Hf4AlN3 in P6_3/mmc by rSCAN => electronic density of states near the Fermi level (within about 0.4 eV) 0.212 states/eV per atom
cubic CsLiMoO4 by DFT (PBEsol) => E_form -2.23 eV per atom